Al at the Σ5 (210)[001] symmetric tilt grain boundary in bcc W, substituting for W 0.3 Å from the boundary plane, one solute atom per 0.90 nm² | DFT-r2SCAN (remark: this method missed its lab check) | solute segregation energy, referenced to a substitutional site in bulk W (negative values favour segregation) -0.91 eV